LAK on r²SCAN geometries run on amorphous InGaZnO_x (In/Ga/Zn molar ratio 2/1/1), O atom (bonded to 1 In, 2 Ga and 1 Zn at 1.91 to 2.62 Å), defect-free, quenched sample 6 (remark: such values missed their lab check; a learned potential made the glass) finished: quadrupole coupling C_Q of ¹⁷O = 2.75 MHz
r²SCAN on r²SCAN+rVV10 geometries run on a free-standing (-111) film of 6 cation layers cut from monoclinic (P21/c) Hf0.5Zr0.5O2, Hf and Zr in alternate planes, bare, doped with 1 Ti for Hf per 44 Å² cell, dopants in the outermost cation layer (remark: the same calculation in r2SCAN+rVV10 missed its lab check) finished: segregation energy from the film's middle (negative if favorable) = -0.262 eV per Ti
r²SCAN+rVV10 run on atomic O/Ni(111), clean surface, coverage 1.20 per nm² finished: net Bader charge on the adsorbate = -0.93 e, work function change on adsorption = 0.21 eV, magnitude of the adsorbate's Hirshfeld spin moment = 0.14 μB
transition-state theory on r²SCAN+rVV10 run on bare W(110) surface, reaction [C5H7O2]* + WCl5 → Cl* + [C5H7O2]WCl4* at a full inhibitor layer of acetylacetone (enol) (bound by Hacac → C5H7O2* + ½ H2; 2.7 per nm²), 1.48 nm² cell, gas at 10 Pa (remark: not checked against measurements; from a constrained structure, not a true saddle; the top may be a constrained point on the way into the layer; with estimated vibrations) finished: log10 of the reverse rate constant in s⁻¹ (400 °C) = 7.0
HSE06 on r²SCAN geometries run on amorphous In-Ga-Zn oxide (In:Ga:Zn = 3:1:1), O atom (bonded to 2 In and 1 Ga; 3.77 Å from the defect) at interstitial H (charge -1; as H on metal; nearest metals In at 1.8 Å, Ga at 1.8 Å, In at 3.1 Å, Ga at 3.1 Å and In at 3.4 Å) (remark: such values missed their lab check; a learned potential made the glass; usually not the lowest form at this charge; the sign means little, as η is near 1) finished: quadrupole coupling C_Q of ¹⁷O = -4.35 MHz
r²SCAN-D4//ωB97X-D3(BJ) run on gas-phase dissociation GaMeI2 → GaMeI + I (remark: not checked against measurements) finished: bond dissociation energy at 0 K = 3.05 eV
HSE06 run on Si2N2O (Cmc21), vacancy of Si, charge +1, spin 1/2, about C1 symmetry, nucleus: Si with 1 O at 1.62 Å and 3 N at 1.72 to 1.73 Å, 4.3 Å from the atom with the most spin (remark: the state is in doubt; the isotropic part lacks core polarization) finished: principal ²⁹Si hyperfine value (smallest in size) = 0.95 MHz, principal ²⁹Si hyperfine value (middle in size) = 1.31 MHz, principal ²⁹Si hyperfine value (largest in size) = 1.43 MHz
r²SCAN ΔSCF on r²SCAN+rVV10 geometries run on AlN(0001), with three F for every four top Al atoms, surface Al atom (bonded to 3 N and F; 1.8 Å below the adsorbate-free surface's top heavy atom) beside reacted AlCl3 (split into AlCl2 (on Al and F) and Cl (on Al)), coverage 1.00 per nm² (remark: its lab check passed, but had no case like this; the slab has an unscreened polarization field; the slab's own field lowers the top's lines by roughly 0.55 eV against the substrate's; other products may be lower) finished: core-level Al 2p3/2 binding-energy shift (relative to the substrate's own line) = 0.91 eV, initial-state part of the Al 2p3/2 shift (relative to the substrate's own line) = 0.64 eV
ωB97M-V/SMD//B3LYP-D4 run on the aqueous cleavage of the Ge-H bond of Ge(SiH3)2F-H (a cluster model of SiGe) by OH⁻, 3 further explicit waters, etchant at 1 mol/L, associative path (remark: this method missed its lab check) finished: electronic energy of the reactant complex relative to the separated reactants = -32.3 kJ/mol, electronic energy of the first transition state relative to the separated reactants (Ge-O forms and 2 H transfers) = -26.9 kJ/mol, electronic energy of the intermediate relative to the separated reactants (adduct) = -82.0 kJ/mol, electronic energy of the second transition state relative to the separated reactants (Ge-H breaks and 2 H transfers) = 32.5 kJ/mol, electronic energy of the product complex relative to the separated reactants = -73.0 kJ/mol
ωB97X-D3(BJ) run on gaseous SiCl(OEt), name: chloro(ethoxo)silicon finished: zero-point energy = 1.994 eV
PBE0-D3(BJ)//ωB97X-D3(BJ) run on dissociative electron ionisation of an isolated YBr₃ molecule giving neutral YBr₂, Br⁺ and 2 outgoing electrons (remark: not checked against measurements) finished: thermochemical threshold energy at 0 K = 16.37 eV
RPBE//rev-vdW-DF2 run on SiF₃(ads) → SiF₂(ads) + F(ads) on NiSi(111) with mixed Ni/Si termination (remark: not checked against measurements) finished: reaction energy (each species adsorbed separately) = -0.23 eV
HSE06 on r²SCAN+rVV10 geometries run on tetragonal Hf₀.₅Zr₀.₅O₂ (P42/nmc), clamped to the polar phase's (011) plane at -1% biaxial strain, in its own lowest orientation, one quasi-random Hf16Zr16O64 cell (remark: not checked against measurements) finished: theoretical band gap = 5.92 eV
LDA run on anion-substituted WZ Al₀.₇₅Sc₀.₂₅N ([P] = 2.08% of anions), stress-free, one quasi-random Al36Sc12PN47 cell (remark: the same calculation in r2SCAN+rVV10 missed its lab check) finished: electromechanical coupling kt² = 18.1 %
r²SCAN+rVV10 run on single Sn atom on freestanding monolayer 1H-MoS₂ with one Mo and its six coordinating S atoms removed, where it lands (remark: this method missed its lab check) finished: distance from the sheet's mid-plane = 0.01 Å
r2SCAN run on Sc-doped wurtzite GaN with Sc on 33.3% of cation sites, (0001) film at 0% biaxial strain, one quasi-random Ga32Sc16N48 cell, uniform polarization reversal through the layered hexagonal structure finished: spontaneous polarization (half the charge switched along c) = 116.6 μC/cm²
r²SCAN + T-matrix and Boltzmann transport run on 4H-silicon carbide, substitutional In impurity at the C site (In_C), 4H polytype, hexagonal (h) C site, charge -1, no free-carrier scattering, 1e20 defects/cm³, averaged over directions (remark: this method missed its lab check on dopants that give free carriers; the defect's scattering is probably a little low) finished: lattice thermal conductivity at 200 K = 204 W/(m K), lattice thermal conductivity at 400 K = 110 W/(m K), lattice thermal conductivity at 600 K = 79.5 W/(m K)
ωB97M-V/C-PCM//B3LYP-D4 with no outer waters and a literature proton hydration energy run on reaction [In(C₃H₄N₂)(H₂O)₅]³⁺ ⇌ [In(C₃H₄N₂)(OH)(H₂O)₄]²⁺ + H⁺ in aqueous solution, ligand, in any protonation state: pyrazole (remark: the same calculation in ωB97M-V/SMD missed its lab check; a structure keeps a stray imaginary mode) finished: pKa at 25 °C = -8.6
CCSD(T)//ωB97X-D3(BJ) run on gas-phase dissociative electron attachment e⁻ + Sb(SiMe3)2 → Sb(SiMe3)⁻ + SiMe3 (remark: not checked against measurements) finished: thermochemical threshold energy at 0 K = 0.96 eV
r2SCAN run on polar orthorhombic (Pca21) ZrO₂ with Ti on 9.38% of the cation sites, stress-free, one quasi-random Zr29Ti3O64 cell (remark: not checked against measurements) finished: mean optical permittivity = 5.15
r²SCAN on r²SCAN+rVV10 geometries run on Ca in place of Ga at the 180° domain wall on (21-30) in wurtzite GaN, an IDB* with a kink every 2½ cells, whose step moves those kinks, charge -1, one defect per 87 Å² of wall (remark: not checked against measurements; uncorrected for its images' field, which can attract the wall) finished: binding energy to the wall (positive if they attract) = 0.189 eV, size of its energy difference between the two domains = 0.000 eV
r2SCAN run on F at the Ir(111)/α-quartz SiO₂(0001) coincidence interface with O-terminated SiO₂, one solute atom per 0.83 nm², matched at 13:4 surface cells, rotated by 13.9°, SiO2 strained by -0.4% and -0.4% (remark: this method missed its lab check; an idealized interface, with no sites tried inside the SiO2; the partner has distorted; a lower, rearranged form isn't counted; the fracture surfaces are metastable; the bare oxygen-rich face may have a lower form) finished: Rice-Wang change in the work of separation per solute atom (negative if embrittling) (solute on the Ir fracture surface) = -0.40 eV, change in the work of separation per area (solute on the Ir fracture surface) = -0.08 J/m²
r²SCAN ΔSCF run on β-silicon nitride, P–C defect pair (P_Si–C_Si), charge -1, atom: P with 4 N at 1.54 to 1.69 Å, part of the defect (remark: such values missed their lab check, which had only other elements) finished: core-level P 2p binding-energy shift (relative to P on Si's site at charge +1) = -1.92 eV, initial-state part of the P 2p shift (relative to P on Si's site at charge +1) = -1.97 eV, final-state (screening) part of the P 2p shift (relative to P on Si's site at charge +1) = 0.05 eV
r²SCAN+rVV10 run on polar orthorhombic (Pca21) ZrO₂ with Ge on 6.25% of the cation sites, (001) film at -1% biaxial strain, one quasi-random Zr30Ge2O64 cell, uniform polarization reversal through the tetragonal structure (remark: this method missed its lab check; real films switch at far lower fields) finished: intrinsic coercive field from the path's steepest slope (forward) = 10.2 MV/cm, intrinsic coercive field from the path's steepest slope (backward) = 7.8 MV/cm